Formula, Symmetry, System, observed, Method, Remark, Result
Rb3K2CuAsP, R3m, -, -, PBEsol, -, formation energy from the elements -0.28 eV/atom
CdInPSe(11-20) surface, #160, 6.3 Å slab, -, HSE06, -, E_vac − E_VBM 5.90 eV
La2MnIr3Si4, #115, "V_Ir (q = 0) center (4-fold site), 30 atoms per supercell", -, HSE06, -, "near-Fermi-level density of states (DOS, window half-width ≈ 0.4 eV) 0.430 states/eV per atom; near-EF spin polarization 1.00 %; cell spin magnetic moment 11.63 μB; largest local magnetic moment (spin contribution) 4.117 μB"
Zn2CdTe3, #36, "In_Zn center, doped with 8.33% indium", -, r2SCAN, -, lattice parameter a 13.37 angstrom; cell length b 7.733 angstrom; length of lattice vector c 7.275 angstrom; average distance from the dopant site to its 4 nearest neighbors 2.887 angstrom; relative variation of the volume per atom 2.321 %
CaPd2InGa, -, "thin film exposing the (100) face, approximately 9 Å thick, indexed in the ordered unit cell, with Al on the outermost Ga sites", -, N12, -, workfunction 3.53 eV
CsK2CoO2, #139, "V_O (q = 0) center, 30-atom host supercell, chemical potentials taken from the elemental phases", -, r2SCAN, -, formation enthalpy 6.01 eV
ordered Ga0.125Al0.875P0.375As0.625, #6, "V_Al (q = 0) center (site 6 of 7), 32-atom host supercell, chemical potentials taken from the elemental phases", -, HSE06, doubtful: it includes the strain energy of another functional's geometry, formation enthalpy 5.47 eV
In2AlAs3(110) surface, #20, 11.3 Å slab, -, WC, doubtful: it includes the strain energy of another functional's geometry, E_surf 0.83 J/m²
ordered LaTe0.5Se0.25S0.25, #10, "P_Se center, 1 out of 4", -, optB88-vdW, "doubtful: the average over energy may be far from the value at the Fermi level itself, and can even change the other way", "near-Fermi-level density of states (DOS, window half-width ≈ 0.4 eV) 0.434 states/eV per atom"
La2Al2Pb3Ge, P3m1, -, -, PBEsol, -, "near-Fermi-level density of states (DOS, window half-width ≈ 0.4 eV) 0.517 states/eV per atom; frequency of the highest optical mode at Γ in the computed cell 252.8 cm⁻¹; formation energy referenced to the P-3m1 phases of LaAlGe2 and LaAlPb2 48.66 meV per atom"
Fr3Bi, -, "thin film exposing the (110) face, ~10 Å thick, outermost Fr replaced by Na", -, r2SCAN, doubtful, "near-Fermi-level density of states (DOS, window half-width ≈ 0.2 eV) 0.529 states/eV per atom"
Ba3In2P4, #15, "As_P center (site 1 of 2), 1 out of 16", -, PBEsol+D3(BJ), doubtful: it includes the strain energy of another functional's geometry, ΔE_sub -0.10 eV
YHfP2, -, "thin film exposing the (11-20) face, approximately 8 Å thick, indexed in the ordered unit cell, with Lu on the outermost Y sites", -, HSE12s, -, "near-Fermi-level density of states (DOS, window half-width ≈ 0.2 eV) 0.346 states/eV per atom"
Mg4RhNi(100) surface, #97, 9.3 Å slab, -, r2SCAN, doubtful, "near-Fermi-level density of states (DOS, window half-width ≈ 0.2 eV) 0.437 states/eV per atom"
In5Al3P2As6, Cm, -, -, r2SCAN, -, lattice parameter a 27.33 angstrom; cell length b 4.161 angstrom; length of lattice vector c 7.212 angstrom
SrSiO3, R-3m, -, "SrSiO3 (C2/c): formation enthalpy -1633.9 kJ/mol, or -3.3868 eV/atom (298 K)", PBEsol+D3, doubtful: it includes the strain energy of another functional's geometry, formation energy from the elements -3.19 eV/atom